When the band of the O-H stretch of hydrogen-bonded OH bonded to Si (the higher in wavenumber of 2 such; one mode per cell) at the reacting site before the step Zr-O-H* + HfCl4 → Zr-O-HfCl3* + HCl (earlier: ZrCl4 binds at O-H and loses Cl as HCl, then H2O replaces the grafted group's Cl with OH, releasing HCl (three times)) on α-cristobalite SiO2(101) surface with 4.9 single silanol groups per nm² (slab model with a cell area of 1.6 nm²) is calculated with rev-vdW-DF2 (remark: not checked against measurements), the infrared intensity (per cell, field normal to the surface) is 350 km/mol.